DFT results

| Compound | System | Functional | Remark | Transition level above valence band of InP (0/-2) [eV] |
|---|---|---|---|---|
| P on In's site near the interface of Al2O3 on In-terminated InP(001) | 0.4 Å into the InP from interface 1, the upper cation-terminated (001) face of InP against Al2O3, at a site bonded to 3 O + 2 P | TASK | one site in one model; a charge may be bound only by the small cell; the same calculation in HSE06 missed its lab check | 1.42 |